Simulation summary

With PBEsol, we obtain for Ge grain-boundary diffusion in fcc Rh along the Σ5 (310)[001] symmetric tilt boundary (remark: the same calculation in r2SCAN missed its lab check) a migration barrier of the pair of substitutional Ge and a vacancy on Rh sites (along [001]) of 1.05 eV and a migration barrier of the pair of substitutional Ge and a vacancy on Rh sites (along [1-30]) of 1.12 eV.